DFT results

DFT (PBE) run on KLaO6SnZr (I4/mmm) (remark: doubtful: the cell and its end members may not have kept one structure) finished: excess enthalpy over a mechanical mixture of P4/mmm KLaSn2O6 and P4/mmm KLaZr2O6 = -16.43 meV per atom